[r2SCAN on HSE06 geometries] diamond cubic Si, F at an interstitial site complexed with Au at a substitutional site (F_i–Au_Si), charge 0, spin 1, about Cs symmetry, nucleus: Au with 5 Si at 2.41 to 2.96 Å and 1 F at 2.50 Å, part of the defect, 2.41 Å from the atom with the most spin (remark: transition-metal guests' couplings missed their lab check; the ground state is unsure; the orbital term is left out, and may be large): isotropic hyperfine parameter a for ¹⁹⁷Au = -76.4 MHz, ¹⁹⁷Au anisotropic hyperfine coupling b (A∥ = a + 2b) = -7.65 MHz
[r2SCAN on HSE06 geometries] β-Si3N4, Au incorporated on the Si sublattice (Au_Si), charge 0, spin 1/2, about C1 symmetry, nucleus: Au with 4 N at 1.95 to 2.14 Å, part of the defect, 2.14 Å from the atom with the most spin (remark: transition-metal guests' couplings missed their lab check; the ground state is unsure; the orbital term is left out, and may be large): isotropic hyperfine parameter a for ¹⁹⁷Au = -99.1 MHz, ¹⁹⁷Au anisotropic hyperfine coupling b (A∥ = a + 2b) = 16.2 MHz
[DD-PBE0 on HSE06 geometries] monoclinic HfO2, Au incorporated on the Hf sublattice (Au_Hf), charge -2, spin 1/2, about C1 symmetry, nucleus: Au with 4 O at 2.06 to 2.23 Å, part of the defect and with the most spin (remark: transition-metal guests' couplings missed their lab check; the orbital term is left out, and may be large): isotropic hyperfine parameter a for ¹⁹⁷Au = -193 MHz, ¹⁹⁷Au anisotropic hyperfine coupling b (A∥ = a + 2b) = -25.6 MHz
[HSE06] alpha-quartz SiO2, Au at an interstitial site (Au_i), charge 0, spin 1/2, about C1 symmetry, nucleus: Au with 4 O at 2.33 to 2.65 Å and 1 Si at 2.42 Å, part of the defect and with the most spin (remark: transition-metal guests' couplings missed their lab check; this charge is never the stable one): isotropic hyperfine parameter a for ¹⁹⁷Au = 2313 MHz, ¹⁹⁷Au anisotropic hyperfine coupling b (A∥ = a + 2b) = 2.00 MHz